amorphous SiO2 with 4.1 Si-CH3 groups/nm², reaction SiMe3(NMe2) → SiMe3* + NMe2* (opening one of the surface's Si-O bonds; SiMe3(NMe2) = (dimethylamino)trimethylsilane), supercell area 1.45 nm², p_gas = 10 Pa | transition-state theory on ωB97M-V//r2SCAN+rVV10 (remark: r2SCAN+rVV10 missed its lab check on sticking probabilities; a higher saddle may lie on the way; an unconfirmed saddle; may include the release of crowding strain; one patch of a glass that a learned potential made; the product can fall back, so it assumes a further step that takes 1 s; the slab may have a lower form; with estimated vibrations) | log₁₀ of the net reaction rate per surface site (s⁻¹) at 150 °C, side reactions ignored: -24.7 | log₁₀ of the net reaction rate per surface site (s⁻¹) at 250 °C, side reactions ignored: -22.9 | log₁₀ of the net reaction rate per surface site (s⁻¹) at 350 °C, side reactions ignored: -21.7 | log₁₀ of the net reaction rate per surface site (s⁻¹) at 450 °C, side reactions ignored: -20.7
hydrogenated amorphous Si network (H12Si108) in which 10% of the atoms are H, reaction Si-Si + NH3 → Si-NH2 + H-Si of one molecule with one Si-Si bond, bond with the minimum transition-state energy among those sampled | r2SCAN on r2SCAN+rVV10 geometries (remark: barely checked against measurements; a learned potential made the glass; probably about 0.2 eV too low, to judge by coupled cluster on molecules; includes the molecule's move from another atom, where it may react more easily) | activation barrier ΔE‡ referenced to the molecule's most stable precursor state at the bond: 1.83 eV
hexagonal molybdenum monophosphide (MoP) (space group No. 187), self-supporting film (orientation (0001), thickness 1.75 nm), 11 atomic layers thick, Mo-terminated top and bottom, top side covered with 5.5 ordered N adatoms per nm², current in the [1-100] direction at 300 K | r2SCAN meta-GGA (remark: not checked against measurements) | G_ball/W (ΔE_F = -0.2 eV): 11.5 G₀/nm | G_ball/W (ΔE_F = -0.1 eV): 10.7 G₀/nm | G_ball/W (ΔE_F = +0.1 eV): 9.95 G₀/nm | G_ball/W (ΔE_F = +0.2 eV): 10.1 G₀/nm
a-HfO2 (6.7 OH/nm²), reaction O-H* + HfI4 → O-HfI3* + HI at a full inhibitor layer of butanethiol (bound by BuSH + OH* → C4H9S* + H2O; 3.3 per nm²), less one molecule per cell,, supercell area 1.19 nm², p_gas = 10 Pa | transition-state theory on r2SCAN+rVV10 (remark: not checked against measurements; one patch of a glass that a learned potential made; the separated products may be too high; with estimated vibrations) | Arrhenius activation energy for desorption of the gaseous product at 250 °C: 0.45 eV | log10 of the prefactor of desorption of the gaseous product in s⁻¹ at 250 °C: 15.5 | 250 °C desorption rate constant of the gaseous product, as log10(k/s⁻¹): 11.2
gaseous SiH2(NHtBu)2 | PBE0-D3(BJ) | electric dipole moment: 1.22 D | HOMO energy level: -6.43 eV | calculated HOMO-LUMO separation: 6.19 eV | zero-point correction: 774.4 kJ mol⁻¹ | S⦵(298 K): 502 J/(mol K) | harmonic frequency of the strongest IR band: 927 cm-1
Σ5 (210)[001] symmetric tilt grain boundary in CsCl-type NiAl | LAK + Landauer transport (remark: the same calculation in r2SCAN missed its lab check on pure metals' clean boundaries) | areal resistance: 0.849 fΩ m² | mean electron reflectance: 46.3 % | G/A (Landauer): 0.5450 ×10¹⁵ S/m²
gaseous ZnCp, name: (cyclopentadienyl)zinc | PBE0-D3(BJ)//ωB97X-D3(BJ) (remark: not checked against measurements) | vertical IP: 7.90 eV | adiabatic ionisation energy: 7.55 eV | vertical electron affinity (VEA): 1.13 eV | EA (adiabatic): 1.78 eV | anion vertical detachment energy: 2.61 eV
gas-phase dissociative electron attachment e⁻ + WCp(CO)2(NO) → W(CO)2(NO)⁻ + Cp | PBE0-D3(BJ)//ωB97X-D3(BJ) (remark: not checked against measurements; a ground state's spin is unsure) | thermochemical threshold at 0 K: 3.73 eV
Li in place of Zn at the 180° domain wall on (21-30) in wurtzite ZnO, an IDB* with a kink every 2½ cells, whose step moves those kinks, charge -1, one defect per 89 Å² of wall | r2SCAN on r2SCAN+rVV10 geometries (remark: not checked against measurements; uncorrected for its images' field, which can attract the wall) | defect-to-DW binding energy (positive means attraction): 0.057 eV | magnitude of ΔE between the domains on either side of the wall: 0.000 eV
monolayer SnS2 on a polar monolayer of α-In2Se3-type Ga2Se3, 1×1 on 1×1 cells, the polar layer strained to fit, the polar layer's dipole away from SnS2, which lies on its sixfold side | rev-vdW-DF2 with spin-orbit coupling (remark: not checked against measurements) | E_CBM(SnS2) − E_CBM(polar layer): -0.409 eV | vacuum-aligned CBM of SnS2 (vacuum reference below the polar layer): -4.183 eV
bare MgO(100), etch step CH3F(g) → CH3 (on 1 O) + F (on 1 Mg) (CH3F breaking its C-F bond), 1.41 nm² cell | r2SCAN+rVV10 | μ_⊥(products adsorbed) − μ_⊥(initial surface) per cell, positive toward the vacuum: -0.53 e Å
Re (single atom) / free-standing pristine 1L 1T-PtS2, activated state for permeation through the membrane | r2SCAN+rVV10 (remark: the spin state depends on the k-mesh) | Hirshfeld atomic spin moment, Re: 0.11 μB | M_tot: 1 μB
the transition state of the gas-phase addition MoOF4 + SiH2Cl2 → Mo(SiH2ClO)ClF4, singlet path | ωB97X-D3(BJ) | bond-breaking Si···Cl distance: 2.40 Å | Mayer bond order for the Si-Cl bond being cleaved: 0.56 | length of the developing molybdenum–chlorine bond: 2.46 Å | Mo–Cl Mayer bond order (forming bond): 0.71 | length of the developing silicon–oxygen bond: 1.86 Å | Si–O Mayer bond order (forming bond): 0.61
Na–Ge pair (neutral atoms, isolated), lowest potential curve found, separated-atom asymptote set to zero | scalar-relativistic MP2 (remark: not checked against measurements) | pair interaction energy at an interatomic distance of 0.15 Å: 11674.0 eV | pair interaction energy at an interatomic distance of 0.2 Å: 6740.3 eV | pair interaction energy at an interatomic distance of 0.25 Å: 4298.4 eV | pair interaction energy at an interatomic distance of 0.3 Å: 2816.5 eV | pair interaction energy at an interatomic distance of 0.35 Å: 1908.8 eV | pair interaction energy at an interatomic distance of 0.4 Å: 1334.9 eV
W(CO)6 on the hydroxylated (0001) surface of hexagonal La2O3 carrying 10.0 OH groups per nm², 0.83 intact molecules per nm² | rev-vdW-DF2//r2SCAN+rVV10 (remark: not checked against measurements; one of several forms of this termination; the surface is metastable, as it has a lower form; a bond of the surface opens) | binding energy to the surface (negative if bound): -1.24 eV
a shorted capacitor of polar (Pca21) HfO2 (001) between IrAl(110) electrodes, 8 cation planes thick, CsCl-type IrAl strained to fit the film, abrupt single-domain model, polarization counted from cubic fluorite | r2SCAN+rVV10 (remark: not checked against measurements) | polarisation along the film normal at mid-thickness as a proportion of its bulk value: 103 %
amorphous 4:2:3 indium-gallium-zinc oxide, O atom (bonded to 2 In and 1 Zn at 1.95 to 2.12 Å), undefected host, quenched structure no. 3 | HSE06 on r2SCAN geometries (remark: such values missed their lab check; a learned potential made the glass) | electric quadrupole coupling constant C_Q of the O-17 nucleus: 6.34 MHz
gaseous RuF2(NH2), name: amidodifluororuthenium | PBE0-D3(BJ)//ωB97X-D3(BJ) (remark: not checked against measurements) | anion vertical detachment energy: 2.03 eV
ZnEt2 adsorbed on a free monolayer of WS2, 0.72 intact molecules per nm² | HSE06-D3//r2SCAN+rVV10 (remark: not checked against measurements) | binding energy to the surface (negative if bound): -0.77 eV
gas-phase reaction Ni(CO)3(PF3) → Ni(CO)3 + PF3 | a collision-limit estimate on r2SCAN-D4//PBE0-D3(BJ) (remark: not checked against measurements) | upper-limit estimate of log10(k_∞ / s⁻¹) at T = 200 °C: 4.3 | upper-limit estimate of log10(k_∞ / s⁻¹) at T = 300 °C: 6.8 | upper-limit estimate of log10(k_∞ / s⁻¹) at T = 400 °C: 8.5
amorphous InGaZnO4 of low density (4.75 g/cm³), O atom (bonded to 1 In and 2 Zn; 3.03 Å from the defect) at interstitial H (charge -1; as a hydroxyl; nearest metals Ga at 2.3 Å, Zn at 2.5 Å, Ga at 2.7 Å, Ga at 2.8 Å and Zn at 3.0 Å) | r2SCAN meta-GGA (remark: not checked against measurements; a learned potential made the glass; it may ionize in a larger cell; metals trap two of the electrons, and in HSE06 such forms are almost never as stable as charge +1; includes a lasting rearrangement of the glass; without the cell's charged background, about 0.2 eV higher per unit of positive charge; with the core hole its sign may differ) | O 1s XPS binding energy shift (initial-state approximation) referenced to the mean of all O sites in the defect-free film: -0.74 eV | O 1s binding energy shift without final-state effects, relative to the same atom in the absence of the defect: -0.14 eV
clean tungsten (110) surface, reaction [C2H6N]* + Ru(EtCp)2 → EtCp* + [C2H6N]Ru(EtCp) (Ru(EtCp)2 = bis(ethylcyclopentadienyl)ruthenium) at a full inhibitor layer of bis(dimethylamino)dimethylsilane (bound by SiMe2(NMe2)2 → SiC4H12N* + C2H6N*; 1.3 per nm²), supercell area 1.48 nm², p_gas = 10 Pa | transition-state theory on rev-vdW-DF2//r2SCAN+rVV10 (remark: not checked against measurements; from a constrained structure, not a true saddle; with estimated vibrations) | log10(k/s⁻¹) from the adsorbed state at 250 °C: -30.7
gas-phase electron-impact dissociative ionization MoCl2(NH2) + e⁻ → Cl⁺ + MoCl(NH2) + 2e⁻ | CCSD(T)//ωB97X-D3(BJ) (remark: not checked against measurements) | thermochemical threshold at 0 K: 17.06 eV
aqueous equilibrium [Cu(C2O4)(H2O)]⁻ + C2O4²⁻ ⇌ [Cu(C2O4)2]³⁻ + H2O, ligand, in any protonation state: oxalate | ωB97M-V/SMD//B3LYP-D4 with no outer waters (remark: this method missed its lab check; the method's mean absolute error on like measurements is 8.1 log units) | log10 of the stability constant at 25 °C: 2.5 | standard reaction Gibbs energy at 25 °C: -14.1 kJ mol⁻¹